Formula  Symmetry  Method  Result
Ba3Ga2GeSi  Imm2  DFT (r2SCAN)  Ge 4s electron count per atom (filled states) 1.5; centre of gravity of the occupied Ge 4s states with respect to the Fermi energy -8.00 eV; Ge 4p electron count per atom (filled states) 3.7; centre of gravity of the occupied Ge 4p states with respect to the Fermi energy -1.79 eV; Si 3p electron count per atom (filled states) 3.6; centre of gravity of the occupied Si 3p states with respect to the Fermi energy -1.81 eV
intermetallic PtIn₃  No. 63  DFT (r2SCAN)  electronic density of states N(EF) with SO coupling 0.24 per eV per atom
Fe6CoNi  R-3m  DFT (r2SCAN)  density of states at the Fermi level 0.25 per eV per atom
MnGaCr4S8  F-43m  DFT (r2SCAN)  ΔEf -1.03 eV/atom
SiS₂  No. 24  hybrid DFT (HSE06)  computed electronic band gap 3.52 eV
intermetallic Sc₄RhAu₂Zn  No. 166  DFT (r2SCAN)  wavelength of the dip in R(λ) 500 nm; dip reflectance 33 %
InSnSb  P3m1  r2SCAN+rVV10  average partial charge on indium by Bader partitioning 0.32 e; average partial charge on tin by Bader partitioning 0.16 e; average partial charge on antimony by Bader partitioning -0.49 e
C21H16Cl2O  C2/c  r2SCAN+rVV10  mean C Bader volume 10.1 Å3; mean H Bader volume 6.2 Å3; mean O Bader volume 19.0 Å3; mean Cl Bader volume 30.3 Å3